| formula | symmetry | system | theory | result |
|---|---|---|---|---|
| magnesium cadmium fluoride Mg₃CdF₈ | Pmmm | - | DFT (PBE) | volume per atom 12.8 Å3/atom |
| Al4TeSe2S | P3m1 | on the lattice of Ga4TeSe2S | SevenNet-l3i5+D3(BJ) (machine-learned potential) | lowest ω_opt(Γ) (< 0 if imaginary) 21.58 cm-1 |